DFT results

| Crystal | Space group | Theory | Cell volume per atom [A^3/atom] |
|---|---|---|---|
| SrMg3Pd | Pm-3m, no. 221 | r2SCAN | 26.6 |